Computed values

Task: estimate the rev-vdW-DF2 result for RuPdGeSi (100) (space group No. 31) (9.4 Å film) (remark: doubtful: it includes the strain energy of another functional's geometry).
Answer: γ_surf 1.88 J/m2

Task: estimate the LDA result for Sc2InN3 (010) (space group No. 59) (9.1 Å film) (remark: doubtful: it includes the strain energy of another functional's geometry).
Answer: γ_surf 1.32 J/m2

Task: estimate the PBEsol result for Mg2HfPt3 (10-10) (space group No. 164) (3.9 Å film).
Answer: γ_surf 1.67 J/m2

Q: What does SevenNet-0 (machine-learned potential) give for Li2TaO3 (010) (space group No. 12) (13.2 Å film)?
A: The γ_surf is 1.54 J/m2.

Task: estimate the r2SCAN+SOC result for ordered Pt2Ge0.2Si0.8 (110) (space group No. 12) (10.7 Å film) (remark: doubtful: it includes the strain energy of another functional's geometry).
Answer: γ_surf 2.00 J/m2

Q: What does PET-OMAD-S (machine-learned potential) give for the (010) surface of BaRh2In5 (space group Immm) (11.7 Å film)?
A: The γ_surf is 0.90 J/m2.

Q: What does LDA give for ordered In0.5Al0.5Se (010) (space group No. 9) (4.3 Å film) (remark: doubtful: it includes the strain energy of another functional's geometry)?
A: The γ_surf is 0.51 J/m2.

Task: estimate the PET-OMAD-S+D3(BJ) (machine-learned potential) result for InGaBP3 (010) (space group No. 8) (9.1 Å film).
Answer: γ_surf 1.05 J/m2

Task: estimate the HSE06 result for the (100) surface of WRuNi2 (space group I-4m2) (7.4 Å film) (remark: doubtful: it includes the strain energy of another functional's geometry).
Answer: γ_surf 3.08 J/m2

Q: What does LDA give for Ni2AgIn2 (11-20) (space group No. 156) (6.4 Å film) (remark: doubtful: it includes the strain energy of another functional's geometry)?
A: The γ_surf is 1.34 J/m2.

Task: estimate the PBEsol result for Ba3In2O4S2 (101) (space group No. 139) (4.2 Å film).
Answer: γ_surf 0.74 J/m2

Task: estimate the PBEsol+D3(BJ) result for the (010) surface of LaAuS2 (space group C2/m) (11.5 Å film) (remark: doubtful: it includes the strain energy of another functional's geometry).
Answer: γ_surf 0.83 J/m2

Q: What does r²SCAN give for BaGaAl (100) (space group No. 129) (8.9 Å film)?
A: The γ_surf is 0.77 J/m2.

Task: estimate the PBEsol result for Ca2Zn3 (100) (space group No. 71) (6.6 Å film).
Answer: γ_surf 0.89 J/m2

Task: estimate the SCAN+rVV10 result for Ta2RuNiSi2 (11-20) (space group No. 160) (6.1 Å film) (remark: doubtful: it includes the strain energy of another functional's geometry).
Answer: γ_surf 2.83 J/m2

Q: What does N12 give for the (11-20) surface of Ti4InGeC2 (space group P-6m2) (4.6 Å film) (remark: doubtful: it includes the strain energy of another functional's geometry)?
A: The γ_surf is 2.37 J/m2.

Q: What does r²SCAN give for the (100) surface of SrYGa4 (space group I-4m2) (8.4 Å film)?
A: The γ_surf is 1.06 J/m2.

Q: What does PBEsol give for Y3NiCu2Al3 (10-10) (space group No. 189) (18.0 Å film)?
A: The γ_surf is 1.55 J/m2.

Task: estimate the r²SCAN result for the (010) surface of La2CoPtGe4 (space group Amm2) (4.3 Å film).
Answer: γ_surf 1.21 J/m2

Q: What does HSE06 give for the (10-11) surface of BaBi2O6 (space group P-31m) (3.7 Å film)?
A: The γ_surf is 0.66 J/m2.

Task: estimate the SG4 result for ordered ZrIn0.5Al0.5 (110) (space group No. 47) (7.5 Å film).
Answer: γ_surf 1.59 J/m2

Q: What does PET-OMat-S (machine-learned potential) give for the (110) surface of FeAl (space group Imma) (9.6 Å film)?
A: The γ_surf is 2.12 J/m2.

Q: What does PBEsol give for CaScPt2Ga2 (11-20) (space group No. 164) (4.4 Å film)?
A: The γ_surf is 1.40 J/m2.

Q: What does HSE06 give for MgNb2Ir2 (100) (space group No. 127) (11.5 Å film) (remark: doubtful: it includes the strain energy of another functional's geometry)?
A: The γ_surf is 2.71 J/m2.

Q: What does HSE06 give for La3ZnN (11-20) (space group No. 167) (14.1 Å film) (remark: doubtful: it includes the strain energy of another functional's geometry)?
A: The γ_surf is 0.98 J/m2.

Task: estimate the mBEEF result for the (010) surface of Mg5VO6 (space group C2/m) (9.0 Å film) (remark: doubtful: it includes the strain energy of another functional's geometry).
Answer: γ_surf 2.32 J/m2

Q: What does r²SCAN give for the (100) surface of SrInN (space group P4/nmm) (5.8 Å film)?
A: The γ_surf is 0.95 J/m2.

Task: estimate the PET-OMAD-S (machine-learned potential) result for D024 ZrPd3 (0001) (16.1 Å film).
Answer: γ_surf 1.71 J/m2

Task: estimate the HSE06 result for ScVB4 (11-20) (space group No. 191) (6.0 Å film) (remark: doubtful: it includes the strain energy of another functional's geometry).
Answer: γ_surf 3.50 J/m2

Task: estimate the r2SCAN+rVV10 result for BaRuP (100) (space group No. 129) (8.1 Å film) (remark: doubtful: it includes the strain energy of another functional's geometry).
Answer: γ_surf 1.15 J/m2

Task: estimate the r²SCAN result for RbScGeCl6 (11-20) (space group No. 149) (13.3 Å film).
Answer: γ_surf 0.14 J/m2

Q: What does SevenNet-0 (machine-learned potential) give for ordered Li3As0.5Sb0.5 (11-20) (space group No. 187) (6.7 Å film)?
A: The γ_surf is 0.50 J/m2.